Calculated properties

[rev-vdW-DF2] bare Ru(0001), band of the twist of CH2 bonded to C and three Ru (one mode per cell) at the reacting site before the step ZnEt* → Zn* + Et* (earlier: ZnEt2 dissociates at its bond to Et), 1.0 nm² cell (remark: such values missed their lab check in r2SCAN+rVV10): wave number (harmonic) = 1325 1/cm
[r2SCAN+rVV10] amorphous SiO2 with 4.1 OH per nm², band of the skeletal bend at Si bonded to C, two N and O (mixed with the skeletal bend at N bonded to two C and Si; 2 modes per cell) at the reacting site after the step O-H* + SiMe2(NMe2)2 → O-SiMe(NMe2)2* + CH4, 1.5 nm² cell (remark: such values missed their lab check in r2SCAN+rVV10; one small patch, and a learned potential made the glass; the product may have lower forms): intensity-weighted ⟨ν̃_harm⟩ = 434 1/cm, harmonic wavenumber with deuterium substituted for hydrogen = 394 1/cm